Simulation summary

DFT (PBE) predicts that CrZrCN (R3m) (remark: not the ground state) has a heat of formation of -0.7 eV/atom. Experimentally, BaTiO3 (P4mm) has a band gap of 3.3 eV (n-type). rev-vdW-DF2 gives rhombohedral BaTiO3 (R3m) a calculated energy gap of 2.3 eV. r2SCAN meta-GGA gives rutile GeO2 (P4_2/mnm, tetragonal) ((001) in-plane biaxial strain of -3%) an energy relative to the unstrained structure of 24.62 meV per atom and an average in-plane stress (σ_xx + σ_yy)/2 (tensile > 0) of -14.08 GPa. DFT (PBEsol) gives Cd4Sn3Pb (I-42m) (remark: without LO-TO splitting) a highest optical phonon frequency at Γ of 153 cm^-1. DFT-LDA gives ScAlN2 (P3m1) (-0.75% uniaxial strain along [0001]) a calculated energy gap of 3.1 eV. DFT (PBEsol) gives PtNiAl2 (P2_1, monoclinic) (+1.6% (010) biaxial strain, out-of-plane dimension fixed) an avg. NN distance r_NN of 2.482 angstrom, a minimum first-shell distance around Pt of 2.512 angstrom and a maximum distance from Pt to its first-shell neighbors of 2.990 angstrom. r²SCAN+SOC gives Ta4AlC3 (P63/mmc) (+2.4% biaxial strain in the (0001) plane, other dimensions held) a DOS near E_F (about ±0.4 eV) of 0.301 states/eV per atom. EAM (force field) gives FeNi7 (Fm-3m, cubic) a VRH shear modulus G of 78.10 GPa, a Hill Young's modulus E_H of 203.3 GPa, a C11 of 223.7 GPa, a C12 of 144.1 GPa, a C44 of 122.3 GPa and a Poisson's ratio (Voigt–Reuss–Hill average) of 0.301. PET-OMat-S (machine-learned potential) predicts that MnFeNi6 (P4/mmm, tetragonal) (-3.6% (001) biaxial strain, out-of-plane dimension fixed) has an energy relative to the unstrained structure of 36.35 meV per atom and an average in-plane stress (σ_xx + σ_yy)/2 (tensile > 0) of -15.61 GPa. MS2 predicts that ScAlO3 (R3c, rhombohedral) has a hole effective mass (harmonic mean over directions) of 1.089 m₀. DFT (PBE) predicts that LaFeSi (P4/nmm, tetragonal) (pressure: 15 GPa) has a calculated energy gap of 0.0 eV. DFT (PBEsol) predicts that Mg3ZnO4 (Pm-3m) has an atomic volume of 9 Å^3/atom. r2SCAN meta-GGA gives In3GaSb3As (Amm2, orthorhombic) (remark: doubtful) a DOS near E_F (about ±0.2 eV) of 0.045 states/eV per atom. AM05 predicts that Pb2ZrTiO6 (P4mm, tetragonal) has an atomic volume of 14 Å^3/atom. DFT-LDA gives BaSnO2 (P4mm) a calculated min. direct gap of 1.123 eV. optB88-vdW predicts that VReS4 (P-3m1) (+0.5% biaxial strain in the (0001) plane) has a DOS near E_F (about ±0.4 eV) of 0.685 states/eV per atom, a spin polarization ratio near the Fermi energy of -7.26 % and a largest single-site spin moment (m_max) of 0.634 μ_B.